With transition-state theory on rev-vdW-DF2//r²SCAN+rVV10 (no better than guessing on published processes), we obtain for the initial uptake of PH3 with no inhibitor on bare Si(100), with buckled dimers (p(2×2)) versus dried amorphous SiO2, with strained, exposed Si and 1.4 free OH per nm² (precursor at 10 Pa) (remark: this method missed its lab check on sticking probabilities; first steps on ideal surfaces, not a film's selectivity; one patch of a glass that a learned potential made; the limits are for a further step that takes 1 s or no time; the slab has a lower form; this approach missed its lab check on selectivity; uptake on bare Si may be too low) a log10[r_uptake(bare Si)/r_uptake(dried SiO2)] at 400 °C (lower bound) of 3.6, a log10[r_uptake(bare Si)/r_uptake(dried SiO2)] at 500 °C (lower bound) of 1.5, a log10[r_uptake(bare Si)/r_uptake(dried SiO2)] at 600 °C (lower bound) of -0.1, an upper limit at 400 °C of the common logarithm of the rate of uptake on the bare silicon surface normalized to that on dried SiO2 of 8.5, an upper limit at 500 °C of the common logarithm of the rate of uptake on the bare silicon surface normalized to that on dried SiO2 of 9.3 and an upper limit at 600 °C of the common logarithm of the rate of uptake on the bare silicon surface normalized to that on dried SiO2 of 9.9.